formula & symmetry & system & functional & remark & result \\
\hline
first transition state in the aqueous cleavage of the Ge-Ge bond of GeH(GeH3)(OH)-GeH3 (a cluster model of germanium) by water (helped by H3PO4) & - & 3 further explicit waters, etchant at 1 mol/L, direct path with no adduct; at this point: Ge-O forms, Ge-Ge breaks and H transfer & B3LYP-D4/C-PCM & - & d(Ge–Ge) for the bond to the leaving group 3.474 Å; absolute value of the imaginary frequency 34 cm⁻¹; germanium–oxygen separation along the forming bond 1.845 Å; angle between the incoming and leaving groups at the reaction center 169 deg \\
vacancy-compensated Tm-doped Pca2₁ ZrO$_{2}$, Tm on 6.25% of cation sites and vacancies on 1.56% of O sites & - & unstressed, a single quasi-random Zr$_{30}$Tm$_{2}$O$_{63}$ supercell, uniform P reversal in which polar and spacer layers trade places & r2SCAN & not checked against measurements & switching barrier E$_{b}$ 32.8 meV per formula unit; energy of the switched state relative to the initial state, with the dopant sites unchanged 14.2 meV per formula unit; spontaneous polarisation along c, taken as half the switched charge 46.1 μC/cm² \\
cuprous oxide (Cu$_{2}$O) & Pn$\bar{3}$m & H$_{\mathrm{i}}$, charge 0, D2d symmetry, local vibrational mode: the highest of 2 found about its light atoms & r2SCAN & - & change in harmonic wavenumber upon deuteration at the defect's H site -307.9 cm⁻¹; harmonic H/D frequency ratio with the defect's H replaced by D 1.379 \\
a-In–Ga–Zn–O with cation ratio In:Ga:Zn = 1:3:6 & - & O atom (bonded to 2 Ga and 2 Zn at 1.89 to 2.18 Å), pristine structure from quench run 6 & LAK on r2SCAN geometries & such values missed their lab check; a learned potential made the glass & nuclear quadrupole coupling constant C_Q of ¹⁷O -1.62 MHz \\